Simulation summary

| Compound | Space group | System | Method | N(E) within ~0.4 eV of EF [states/eV per atom] |
|---|---|---|---|---|
| GaAl2N2P | P3m1, trigonal | carbon substitutional on nitrogen (CN) (site 1 of 4), with 25% carbon | DFT-PBEsol | 0.137 |